Co6Pd (I4/mmm, no. 139), (100) surface, 6.3 Å slab by DFT (r2SCAN) -> density of states within about 0.2 eV of the Fermi energy 0.884 states/eV per atom, DOS spin polarization near E_F -70.81 %, maximum local spin moment 2.123 μ_B
Ag3Cu4 (Cm) by PET-OMAD-S (machine-learned potential) -> formation energy 0.08 eV/atom
NbMo2Al8 (C2/m, no. 12) by SevenNet-0 (machine-learned potential) -> bulk elastic modulus 150 GPa
MgCdZn2O4 (Pmm2, no. 25) by DFT (PBEsol) -> calculated largest energy gap near the Fermi level 0.712 eV, calculated highest occupied to lowest unoccupied eigenvalue gap 0.712 eV